Relaxed structures from a DFT study of ZrI3 adsorbed on Al-terminated D023-ZrAl3(110)

They can include metastable forms and reference structures, such as a clean host or a free molecule. Learned potentials proposed many of the starting structures, and made any amorphous part.

A slab (Al66I3Zr19), relaxed in rev-vdW-DF2 with the first 48 atoms held:
88
Lattice="12.1265 0 0 -0.2084 12.1247 0 0 0 25" pbc="T T F"
Al 6.063 0 6
Al 0.993 1.01 6
Al 8.05 2.021 6
Al 2.979 3.031 6
Al 10.036 4.042 6
Al 4.966 5.052 6
Al -0.104 6.062 6
Al 6.952 7.073 6
Al 1.882 8.083 6
Al 8.938 9.094 6
Al 3.869 10.104 6
Al 10.925 11.114 6
Al 3.529 0.505 7.417
Zr 10.662 1.439 7.417
Zr 5.437 2.602 7.417
Al 0.444 3.537 7.417
Al 7.502 4.546 7.417
Zr 2.508 5.481 7.417
Zr 9.41 6.644 7.417
Al 4.416 7.579 7.417
Al 11.474 8.588 7.417
Zr 6.481 9.523 7.417
Zr 1.256 10.685 7.417
Al 8.389 11.62 7.417
Al 6.063 0 8.834
Al 0.993 1.01 8.834
Al 8.05 2.021 8.834
Al 2.979 3.031 8.834
Al 10.036 4.042 8.834
Al 4.966 5.052 8.834
Al -0.104 6.062 8.834
Al 6.952 7.073 8.834
Al 1.882 8.083 8.834
Al 8.938 9.094 8.834
Al 3.869 10.104 8.834
Al 10.925 11.114 8.834
Zr 3.451 0.581 10.25
Al 10.584 1.516 10.25
Al 5.515 2.525 10.25
Zr 0.522 3.46 10.25
Zr 7.423 4.623 10.25
Al 2.43 5.558 10.25
Al 9.488 6.567 10.25
Zr 4.495 7.502 10.25
Zr 11.396 8.665 10.25
Al 6.403 9.599 10.25
Al 1.334 10.608 10.25
Zr 8.467 11.543 10.25
Al 6.045 0 11.611
Al 8.049 2.031 11.593
Al 10.042 4.04 11.562
Al -0.102 6.071 11.587
Al 1.878 8.084 11.589
Al 3.866 10.103 11.564
Al 0.995 1.027 11.719
Al 2.965 3.018 11.72
Al 4.978 5.068 11.718
Al 6.936 7.071 11.719
Al 8.945 9.097 11.693
Al 10.918 11.107 11.723
Zr 5.443 2.601 13.035
Zr 9.411 6.656 13.047
Zr 10.644 1.448 13.066
Zr 2.498 5.493 13.051
Zr 6.494 9.546 13.078
Zr 1.25 10.687 13.051
Al 8.404 11.619 13.115
Al 3.48 0.552 13.393
Al 0.514 3.463 13.439
Al 7.44 4.616 13.419
Al 4.489 7.521 13.421
Al 11.4 8.668 13.396
Al 10.043 4.076 14.202
Al -0.105 6.07 14.239
Al 1.873 8.085 14.242
Al 3.849 10.089 14.211
Al 8.029 2.072 14.29
Al 6.019 0.028 14.363
Al 2.986 3.013 14.538
Al 4.97 5.059 14.533
Al 6.946 7.061 14.544
Al 1.029 0.999 14.551
Al 8.959 9.031 14.645
Al 10.91 11.122 14.614
Zr 8.301 11.597 15.912
I 9.074 1.965 17.139
I 5.606 11.505 17.133
I 8.935 9.225 17.475

A slab (Al66I3Zr19), relaxed in rev-vdW-DF2 with the first 48 atoms held:
88
Lattice="12.1265 0 0 -0.2084 12.1247 0 0 0 25" pbc="T T F"
Al 6.063 0 6
Al 0.993 1.01 6
Al 8.05 2.021 6
Al 2.979 3.031 6
Al 10.036 4.042 6
Al 4.966 5.052 6
Al -0.104 6.062 6
Al 6.952 7.073 6
Al 1.882 8.083 6
Al 8.938 9.094 6
Al 3.869 10.104 6
Al 10.925 11.114 6
Al 3.529 0.505 7.417
Zr 10.662 1.439 7.417
Zr 5.437 2.602 7.417
Al 0.444 3.537 7.417
Al 7.502 4.546 7.417
Zr 2.508 5.481 7.417
Zr 9.41 6.644 7.417
Al 4.416 7.579 7.417
Al 11.474 8.588 7.417
Zr 6.481 9.523 7.417
Zr 1.256 10.685 7.417
Al 8.389 11.62 7.417
Al 6.063 0 8.834
Al 0.993 1.01 8.834
Al 8.05 2.021 8.834
Al 2.979 3.031 8.834
Al 10.036 4.042 8.834
Al 4.966 5.052 8.834
Al -0.104 6.062 8.834
Al 6.952 7.073 8.834
Al 1.882 8.083 8.834
Al 8.938 9.094 8.834
Al 3.869 10.104 8.834
Al 10.925 11.114 8.834
Zr 3.451 0.581 10.25
Al 10.584 1.516 10.25
Al 5.515 2.525 10.25
Zr 0.522 3.46 10.25
Zr 7.423 4.623 10.25
Al 2.43 5.558 10.25
Al 9.488 6.567 10.25
Zr 4.495 7.502 10.25
Zr 11.396 8.665 10.25
Al 6.403 9.599 10.25
Al 1.334 10.608 10.25
Zr 8.467 11.543 10.25
Al 6.059 0.002 11.592
Al 8.049 2.02 11.591
Al 10.028 4.042 11.585
Al 12.017 6.051 11.629
Al 1.892 8.089 11.604
Al 3.861 10.101 11.573
Al 1.02 0.998 11.738
Al 2.974 3.017 11.713
Al 4.99 5.064 11.715
Al 6.954 7.057 11.714
Al 8.941 9.108 11.697
Al 10.925 11.112 11.72
Zr 5.459 2.597 13.05
Zr 2.517 5.485 13.013
Zr 10.675 1.43 13.071
Zr 9.428 6.648 13.068
Al 11.457 8.609 13.085
Zr 6.499 9.519 13.056
Zr 1.252 10.654 13.213
Al 0.469 3.576 13.344
Al 8.401 11.587 13.303
Al 3.476 0.58 13.354
Al 7.447 4.616 13.414
Al 4.505 7.5 13.4
Al 3.937 10.094 14.217
Al 6.067 0.004 14.256
Al 8.059 2.03 14.256
Al 10.031 4.049 14.25
Al -0.088 6.127 14.339
Al 1.995 7.992 14.349
Al 2.956 3.042 14.525
Al 4.971 5.05 14.534
Al 6.939 7.068 14.544
Al 0.937 1.188 14.595
Al 8.906 9.106 14.632
Al 10.741 11.198 14.62
Zr 11.596 8.785 15.842
I 1.284 11.133 16.38
I 1.842 7.601 17.193
I 9.398 8.387 17.558

A slab (Al66I3Zr19), relaxed in rev-vdW-DF2 with the first 48 atoms held:
88
Lattice="12.1265 0 0 -0.2084 12.1247 0 0 0 25" pbc="T T F"
Al 6.063 0 6
Al 0.993 1.01 6
Al 8.05 2.021 6
Al 2.979 3.031 6
Al 10.036 4.042 6
Al 4.966 5.052 6
Al -0.104 6.062 6
Al 6.952 7.073 6
Al 1.882 8.083 6
Al 8.938 9.094 6
Al 3.869 10.104 6
Al 10.925 11.114 6
Al 3.529 0.505 7.417
Zr 10.662 1.439 7.417
Zr 5.437 2.602 7.417
Al 0.444 3.537 7.417
Al 7.502 4.546 7.417
Zr 2.508 5.481 7.417
Zr 9.41 6.644 7.417
Al 4.416 7.579 7.417
Al 11.474 8.588 7.417
Zr 6.481 9.523 7.417
Zr 1.256 10.685 7.417
Al 8.389 11.62 7.417
Al 6.063 0 8.834
Al 0.993 1.01 8.834
Al 8.05 2.021 8.834
Al 2.979 3.031 8.834
Al 10.036 4.042 8.834
Al 4.966 5.052 8.834
Al -0.104 6.062 8.834
Al 6.952 7.073 8.834
Al 1.882 8.083 8.834
Al 8.938 9.094 8.834
Al 3.869 10.104 8.834
Al 10.925 11.114 8.834
Zr 3.451 0.581 10.25
Al 10.584 1.516 10.25
Al 5.515 2.525 10.25
Zr 0.522 3.46 10.25
Zr 7.423 4.623 10.25
Al 2.43 5.558 10.25
Al 9.488 6.567 10.25
Zr 4.495 7.502 10.25
Zr 11.396 8.665 10.25
Al 6.403 9.599 10.25
Al 1.334 10.608 10.25
Zr 8.467 11.543 10.25
Al 8.048 2.023 11.573
Al 10.037 4.042 11.588
Al -0.103 6.057 11.591
Al 1.878 8.083 11.58
Al 3.864 10.09 11.627
Al 5.863 12.121 11.61
Al 0.997 1.018 11.701
Al 2.967 3.022 11.709
Al 4.978 5.051 11.71
Al 6.942 7.055 11.716
Al 8.955 9.105 11.721
Al 10.919 11.096 11.716
Zr 9.426 6.628 13.05
Zr 6.478 9.518 13.027
Al 3.517 0.506 13.131
Zr 10.675 1.43 13.062
Zr 5.424 2.578 13.085
Zr 2.513 5.468 13.059
Zr 1.273 10.687 13.062
Al 0.505 3.483 13.383
Al 7.433 4.603 13.423
Al 4.479 7.521 13.403
Al 11.414 8.66 13.434
Al 8.441 11.558 13.398
Al 8.056 2.03 14.217
Al 10.039 4.036 14.245
Al 1.889 8.062 14.229
Al -0.099 6.063 14.252
Al 3.898 10.083 14.309
Al 5.898 12.084 14.36
Al 4.975 5.076 14.528
Al 6.95 7.073 14.525
Al 8.939 9.103 14.537
Al 0.983 1.038 14.568
Al 10.884 11.113 14.554
Al 2.96 3.08 14.685
Zr 3.528 0.53 15.958
I 6.144 0.125 17.188
I 1.239 11.436 17.358
I 3.345 3.044 17.477

A slab (Al66I3Zr19), relaxed in rev-vdW-DF2 with the first 48 atoms held:
88
Lattice="12.1265 0 0 -0.2084 12.1247 0 0 0 25" pbc="T T F"
Al 6.063 0 6
Al 0.993 1.01 6
Al 8.05 2.021 6
Al 2.979 3.031 6
Al 10.036 4.042 6
Al 4.966 5.052 6
Al -0.104 6.062 6
Al 6.952 7.073 6
Al 1.882 8.083 6
Al 8.938 9.094 6
Al 3.869 10.104 6
Al 10.925 11.114 6
Al 3.529 0.505 7.417
Zr 10.662 1.439 7.417
Zr 5.437 2.602 7.417
Al 0.444 3.537 7.417
Al 7.502 4.546 7.417
Zr 2.508 5.481 7.417
Zr 9.41 6.644 7.417
Al 4.416 7.579 7.417
Al 11.474 8.588 7.417
Zr 6.481 9.523 7.417
Zr 1.256 10.685 7.417
Al 8.389 11.62 7.417
Al 6.063 0 8.834
Al 0.993 1.01 8.834
Al 8.05 2.021 8.834
Al 2.979 3.031 8.834
Al 10.036 4.042 8.834
Al 4.966 5.052 8.834
Al -0.104 6.062 8.834
Al 6.952 7.073 8.834
Al 1.882 8.083 8.834
Al 8.938 9.094 8.834
Al 3.869 10.104 8.834
Al 10.925 11.114 8.834
Zr 3.451 0.581 10.25
Al 10.584 1.516 10.25
Al 5.515 2.525 10.25
Zr 0.522 3.46 10.25
Zr 7.423 4.623 10.25
Al 2.43 5.558 10.25
Al 9.488 6.567 10.25
Zr 4.495 7.502 10.25
Zr 11.396 8.665 10.25
Al 6.403 9.599 10.25
Al 1.334 10.608 10.25
Zr 8.467 11.543 10.25
Al 6.076 0.005 11.626
Al 8.049 2.025 11.58
Al 10.041 4.041 11.591
Al -0.104 6.061 11.588
Al 1.879 8.085 11.573
Al 3.873 10.095 11.61
Al 1.002 1.024 11.709
Al 2.973 3.028 11.7
Al 4.985 5.058 11.717
Al 6.941 7.057 11.721
Al 8.956 9.104 11.716
Al 10.926 11.102 11.71
Zr 9.426 6.628 13.05
Zr 6.486 9.526 13.027
Al 3.526 0.517 13.132
Zr 10.676 1.436 13.059
Zr 5.436 2.585 13.063
Zr 2.518 5.47 13.062
Zr 1.28 10.698 13.085
Al 0.497 3.478 13.381
Al 7.428 4.605 13.434
Al 4.48 7.529 13.399
Al 11.416 8.656 13.423
Al 8.45 11.558 13.403
Al 8.072 2.014 14.229
Al -0.099 6.061 14.245
Al 1.874 8.077 14.218
Al 10.036 4.038 14.252
Al 5.878 12.096 14.305
Al 3.91 10.063 14.362
Al 6.943 7.072 14.537
Al 8.939 9.096 14.525
Al 10.903 11.105 14.529
Al 2.95 3.042 14.563
Al 4.967 5.092 14.555
Al 0.944 1.03 14.684
Zr 3.507 0.513 15.96
I 3.742 10.028 17.191
I 4.709 2.603 17.359
I 0.992 0.657 17.476

A slab (Al66I3Zr19), relaxed in rev-vdW-DF2 with the first 48 atoms held:
88
Lattice="12.1265 0 0 -0.2084 12.1247 0 0 0 25" pbc="T T F"
Al 6.063 0 6
Al 0.993 1.01 6
Al 8.05 2.021 6
Al 2.979 3.031 6
Al 10.036 4.042 6
Al 4.966 5.052 6
Al -0.104 6.062 6
Al 6.952 7.073 6
Al 1.882 8.083 6
Al 8.938 9.094 6
Al 3.869 10.104 6
Al 10.925 11.114 6
Al 3.529 0.505 7.417
Zr 10.662 1.439 7.417
Zr 5.437 2.602 7.417
Al 0.444 3.537 7.417
Al 7.502 4.546 7.417
Zr 2.508 5.481 7.417
Zr 9.41 6.644 7.417
Al 4.416 7.579 7.417
Al 11.474 8.588 7.417
Zr 6.481 9.523 7.417
Zr 1.256 10.685 7.417
Al 8.389 11.62 7.417
Al 6.063 0 8.834
Al 0.993 1.01 8.834
Al 8.05 2.021 8.834
Al 2.979 3.031 8.834
Al 10.036 4.042 8.834
Al 4.966 5.052 8.834
Al -0.104 6.062 8.834
Al 6.952 7.073 8.834
Al 1.882 8.083 8.834
Al 8.938 9.094 8.834
Al 3.869 10.104 8.834
Al 10.925 11.114 8.834
Zr 3.451 0.581 10.25
Al 10.584 1.516 10.25
Al 5.515 2.525 10.25
Zr 0.522 3.46 10.25
Zr 7.423 4.623 10.25
Al 2.43 5.558 10.25
Al 9.488 6.567 10.25
Zr 4.495 7.502 10.25
Zr 11.396 8.665 10.25
Al 6.403 9.599 10.25
Al 1.334 10.608 10.25
Zr 8.467 11.543 10.25
Al 6.062 0.001 11.593
Al 8.048 2.022 11.592
Al 10.03 4.043 11.582
Al -0.097 6.048 11.608
Al 1.904 8.094 11.609
Al 3.863 10.108 11.571
Al 1.018 1.003 11.733
Al 2.968 3.013 11.723
Al 4.986 5.061 11.714
Al 6.954 7.056 11.719
Al 8.943 9.11 11.708
Al 10.933 11.115 11.697
Zr 2.516 5.488 13.023
Zr 10.679 1.42 13.073
Zr 5.459 2.592 13.051
Zr 9.437 6.66 13.111
Al 11.479 8.59 13.067
Zr 6.484 9.519 13.051
Zr 1.246 10.665 13.19
Al 0.481 3.542 13.334
Al 8.385 11.589 13.307
Al 3.462 0.58 13.398
Al 7.448 4.616 13.406
Al 4.488 7.507 13.412
Al 10.02 4.037 14.236
Al 3.919 10.084 14.213
Al 8.054 2.03 14.257
Al 1.924 8.019 14.281
Al 5.847 12.122 14.262
Al -0.061 6.023 14.389
Al 2.962 3.04 14.544
Al 4.969 5.046 14.528
Al 6.931 7.06 14.543
Al 10.752 11.147 14.541
Al 0.952 1.176 14.591
Al 8.849 9.118 14.7
Zr 11.435 8.595 15.814
I 1.072 10.8 16.52
I 11.902 6.087 17.231
I 9.104 9.054 17.544
